Computed values

We ran HSE06 on W at an interstitial site in cubic dysprosium oxide (Δμ_i = 0 for all elements, relative to the elemental phases) (remark: a lower state may be missing; a hybrid suits this metal reservoir poorly; the guest's 4f shell is frozen; not checked against measurements) and found that its formation energy with Fermi level in mid gap is 4.27 eV, its most stable charge with Fermi level in mid gap is 3 e, its formation energy with Fermi level at valence band top (charge +5) is -7.68 eV, its formation energy with Fermi level at valence band top (charge +4) is -5.87 eV, its formation energy with Fermi level at valence band top (charge +3) is -3.94 eV and its formation energy with Fermi level at valence band top (charge +2) is -0.80 eV. We ran r2SCAN-D4/SMD//B3LYP-D4 on Si–O bond cleavage in Si(OSiH3)2(OH)-OSiH3 (a cluster model of SiO2) by H2PO4⁻ in aqueous solution (with 3 extra explicit water molecules and 1 M etchant, via an associative route) (remark: this method missed its lab check) and found that its Gibbs energy barrier at 25 °C (largest rise from the reactants or any minimum reached first) is 49.2 kJ/mol and its log10 of the Eyring rate per bond in s⁻¹ (25 °C, 1 mol/L of etchant) is 4.2. When an In atom (neighbours O at 2.05, 2.08, 2.14, 2.15 and 2.44 Å; nearest metal In at 3.19 Å; 3.5 Å from the defect) at an O vacancy (charge +1; the missing O was bonded to 1 In and 2 Ga; nearest metals Ga at 1.7 Å, Ga at 2.0 Å, In at 2.3 Å, In at 3.5 Å and In at 3.5 Å) in amorphous indium gallium oxide with an atomic In:Ga ratio of 1:1 is calculated with LAK on r2SCAN geometries (remark: a learned potential made the glass; this form is never the stable one in HSE06), the net s spin on the atom (in its PAW sphere) is 0.002 electrons, the net p spin on the atom (in its PAW sphere) is 0.001 electrons and the net d spin on the atom (in its PAW sphere) is 0.000 electrons. We ran RPBE on θ-CuAl2 with Zn substituted on Al sites at the (112)[1-10] symmetric tilt grain boundary (one segregated atom for every 0.83 nm² of boundary) (remark: not checked against measurements; the fracture surfaces are metastable) and found that its Rice-Wang change in the work of separation per solute atom (negative if embrittling) (solute at its most stable site on either fracture surface) is -0.18 eV. When the gas-phase dissociative ionization e⁻ + MoO2Cl(NMe2) → MoO2Cl⁺ + NMe2 + 2 e⁻ is calculated with B2GP-PLYP-D3(BJ)//ωB97X-D3(BJ) (remark: not checked against measurements), the thermochemical threshold energy at 0 K is 12.95 eV. We ran r2SCAN+rVV10 on the band of the skeletal bend at C bonded to As and three C (mixed with the rock of CH3 bonded to C; the 3rd highest in wavenumber of 3 such; 2 modes per cell) at the reacting site after the step AsH2C(CH3)3(g) → AsHC(CH3)3* + H* (at two bonded surface atoms (bare Al and bare As)) on clean AlAs(110) (in-plane cell area of 1.4 nm²) (remark: not checked against measurements; the product may have lower forms) and found that its infrared intensity (per cell, field normal to the surface) is 0.3 km/mol. We ran r2SCAN on polar orthorhombic (space group No. 29) Hf0.5Zr0.5O2 co-substituted with Y (6.25% of cation sites) and Ge (3.12% of cation sites) plus compensating O-site vacancies (1.56% of O sites) (unstressed, disorder represented by a single Zr15Hf14Y2GeO63 quasirandom cell) (remark: not checked against measurements) and found that its Hill bulk modulus is 198 GPa and its Hill shear modulus is 94 GPa. When the Si vacancy on Si-terminated B20 RhSi(111) (ideal cut, lowest-energy termination) is calculated with RPBE (remark: the same calculation in r2SCAN missed its lab check on pure metals' adatoms; this ideal face wouldn't be stable in equilibrium), the migration barrier is 0.98 eV and the activation energy of diffusion, formation plus migration (stoichiometric crystal at 300 °C) is 1.33 eV. When a Zn atom (bonded to 4 O at 1.89 to 2.03 Å) in InGaZnO4 in a low-density amorphous state at 5.53 g/cm³ (undefected host, quenched structure no. 3) is calculated with r2SCAN with semicore states (remark: such values missed their lab check; a learned potential made the glass), the quadrupole coupling C_Q of ⁶⁷Zn is -20.3 MHz. We ran r2SCAN+rVV10//rev-vdW-DF2 on the reaction Ni(dmap)2* + H* → Ni(dmap)* + Hdmap* on Ni/Si-terminated NiSi(111) (Hdmap: 1-dimethylamino-2-propanol, dmap: 1-dimethylamino-2-propoxide) (remark: this method puts whole depositions too far uphill) and found that its reaction energy (each species adsorbed separately) is -1.71 eV. When the initial uptake of tricarbonyl(2,3-dimethylbutadiene)ruthenium after the inhibitor butanethiol (100 Pa; a layer with a one-molecule gap in each cell wherever it stays) on clean TiN(100) versus NH2/NH-terminated amorphous Si3N4 (4.3 and 4.3 nm⁻², respectively) (precursor pressure of 10 Pa) is calculated with transition-state theory on rev-vdW-DF2//r2SCAN+rVV10 (no better than guessing on published processes) (remark: this method missed its lab check on sticking probabilities; first steps on ideal surfaces, not a film's selectivity; one patch of a glass that a learned potential made; the slab has a lower form; this approach missed its lab check on selectivity; uptake on TiN(100) is rough), the log10 of the uptake rate on TiN(100) over that on Si3N4 (150 °C) is -21.4, the log10 of the uptake rate on TiN(100) over that on Si3N4 (250 °C) is -17.9 and the log10 of the uptake rate on TiN(100) over that on Si3N4 (350 °C) is -15.5. When an O atom (bonded to 1 Ga and 3 Zn; 3.00 Å from the defect) at an O vacancy holding two H (charge 0; as two H on metals; the missing O was bonded to 1 Ga and 2 Zn; nearest metals Zn at 1.8 Å, Zn at 1.9 Å, Ga at 2.4 Å, Zn at 3.3 Å and Ga at 3.3 Å) in a-In–Ga–Zn–O with cation ratio In:Ga:Zn = 1:1:4 is calculated with HSE06 on r2SCAN geometries (remark: such values missed their lab check; a learned potential made the glass), the quadrupole coupling C_Q of ¹⁷O is 2.37 MHz. We ran ωB97M-V//r2SCAN+rVV10 with a CCSD(T) cluster correction on the reaction Si-H* + SiHCl3 → Si-Cl* + SiH2Cl2 on (2×1)-reconstructed Si0.5Ge0.5(100) with each dimer atom capped by one H (A = 1.22 nm² per cell) (remark: r2SCAN+rVV10 missed its lab check on barriers; one random arrangement of the alloy) and found that its transition-state energy (relative to the separated reactants) is 1.36 eV. We ran ωB97X-D3(BJ) on gaseous Rh(MeCp) and found that its dipole moment is 1.52 D. We ran binary-encounter-Bethe (BEB) theory on Hartree-Fock orbitals with an ωB97M-V threshold on gaseous SiH2(OSiMe3) (name: dihydrido(trimethylsiloxo)silicon) (remark: not checked against measurements) and found that its total electron-impact ionization cross section at 50 eV is 15.7 Å², its total electron-impact ionization cross section at 70 eV is 16.6 Å², its total electron-impact ionization cross section at 100 eV is 16.0 Å², its total electron-impact ionization cross section at 200 eV is 12.6 Å², its total electron-impact ionization cross section at 500 eV is 7.30 Å² and its total electron-impact ionization cross section at 1000 eV is 4.40 Å². When CH2CCHC(CH2)OH adsorbed at the (011) face of PtSi with Si termination (axis convention b < a < c) is calculated with rev-vdW-DF2 (remark: this method missed its lab check on binding energies), the harmonic free energy of adsorption at 10 Pa (200 °C) is -1.54 eV, the harmonic free energy of adsorption at 10 Pa (300 °C) is -1.25 eV and the harmonic free energy of adsorption at 10 Pa (400 °C) is -0.96 eV.